Computed values

Compound; Space group; Method; Result
WCo2RuP4; P-6m2; r²SCAN; "interband ε2 (0.5 eV) 23; interband ε2 (0.75 eV) 46; interband ε2 (1 eV) 36; interband ε2 (1.25 eV) 27; interband ε2 (1.5 eV) 30; interband ε2 (2 eV) 18"
CaY2VO6; P1; r2SCAN+U; "mean Bader charge (Ca) 1.55 e; mean Bader charge (Y) 2.22 e; mean Bader charge (V) 2.22 e; mean Bader charge (O) -1.37 e"
ZrPd4Al3; R-3m; r²SCAN; "electrons per atom (filled shells, Zr 4d) 2.8; band centre from the Fermi level (filled shells, Zr 4d) -2.40 eV; electrons per atom (filled shells, Pd 4d) 9.3; band centre from the Fermi level (filled shells, Pd 4d) -3.98 eV; electrons per atom (filled shells, Al 3p) 2.2; band centre from the Fermi level (filled shells, Al 3p) -3.81 eV"
Hf2TiCu4Si4; Immm; r²SCAN; states at the Fermi level 0.44 per eV per atom
Mg4SnBi; C2/c; r²SCAN; "electrons per atom (filled shells, Sn 5s) 1.7; band centre from the Fermi level (filled shells, Sn 5s) -8.10 eV; electrons per atom (filled shells, Sn 5p) 4.4; band centre from the Fermi level (filled shells, Sn 5p) -2.83 eV; electrons per atom (filled shells, Bi 6s) 1.9; band centre from the Fermi level (filled shells, Bi 6s) -11.64 eV"
Cu12AuGa3; P4/mmm; r²SCAN; "electrons per atom (filled shells, Ga 4p) 2.8; band centre from the Fermi level (filled shells, Ga 4p) -4.15 eV"
ScMn2Al4; I4/mmm; r²SCAN; "absorption of a small sphere in water (400 to 700 nm) 15 μm²/μm³; absorption of a small sphere in water (700 to 1350 nm) 6.3 μm²/μm³"
NdGa2; P6/mmm; r²SCAN; "electrons per atom (filled shells, Nd 5d) 2.0; band centre from the Fermi level (filled shells, Nd 5d) -1.78 eV; electrons per atom (filled shells, Ga 4s) 1.0; band centre from the Fermi level (filled shells, Ga 4s) -6.90 eV; electrons per atom (filled shells, Ga 4p) 2.3; band centre from the Fermi level (filled shells, Ga 4p) -2.47 eV"
HfV2MoO6; R3; r2SCAN+U shifted to the HSE06 gap; "refractive index at 589 nm (across c) 3.56; refractive index at 589 nm (along c) 3.13"
Ce3ZnS6; Cmc2_1; r²SCAN; "nearest neighbours (Zn–S) 2.32 Å; nearest neighbours (Ce–S) 2.78 Å"
AgCuFeF6; C2/c; r2SCAN+U; "elastic constant (C11) 87.2 GPa; elastic constant (C12) 54.2 GPa; elastic constant (C13) 33.1 GPa; elastic constant (C22) 106 GPa; elastic constant (C23) 38.5 GPa; elastic constant (C33) 43.5 GPa"
Sc4ZrNi5; P4/mmm; r²SCAN; resistivity times mean free path along worst axis 10.0 ×10⁻¹⁶ Ω m²
Ba3Ag4Ga2; C2/m; r²SCAN; site moments (Ga) 0.11 μB
(NH4)2(N2H6)(SO4)2; P-1; r2SCAN+rVV10; "electrons per atom (filled shells, O 2p) 4.9; band centre from the valence band top (filled shells, O 2p) -2.43 eV"
Mg2FePt9; P4/mmm; r²SCAN; net moment 0.0 μB per atom
BiSc6S4; Cmcm; r²SCAN; "plasma frequency 2.46 eV; rms Fermi velocity 3.11 ×10⁵ m/s; resistivity times mean free path 27.8 ×10⁻¹⁶ Ω m²; lowest plasma frequency 1.86 eV; highest plasma frequency 3.05 eV; resistivity times mean free path along best axis 19.4 ×10⁻¹⁶ Ω m²"